Simulation summary

Within r2SCAN+rVV10, In2BeMg3Li2Te8 (space group No. 81) is found to have a mass per unit volume of 4.45 g/cm3, an energy above the convex hull of competing phases of 17 meV per atom and a cohesive energy of 3.17 eV/atom.